Computed values

HSE06 on r2SCAN geometries predicts that B substituting for Si at the C-core vacancy-type Frank partial dislocation in SiC (space group P6₃mc) (4H polytype, Burgers vector 1/4[0001], line along ⟨11-20⟩, fault plane (0001), lowest core structure found, one defect per 12.3 Å of line) (remark: the same calculation in r2SCAN missed its lab check in Si) has a binding energy to the dislocation (positive = attractive) at a Fermi level 0.74 eV above the VBM of 3.12 eV and a binding energy to the dislocation (positive = attractive) at a Fermi level 2.27 eV above the VBM of 1.03 eV.
HSE06 on r2SCAN geometries predicts that O_Si at the 60° perfect dislocation in Si (space group Fd-3m) (Burgers vector 1/2⟨110⟩, line along ⟨110⟩, glide plane (111), core structure: glide set, with a 5/7 ring and its core atoms paired along the line, one defect per 15.4 Å of line) (remark: the same calculation in r2SCAN missed its lab check) has a binding energy to the dislocation (positive = attractive) at a Fermi level 0.23 eV above the VBM of 3.12 eV and a binding energy to the dislocation (positive = attractive) at a Fermi level 0.73 eV above the VBM of 3.12 eV.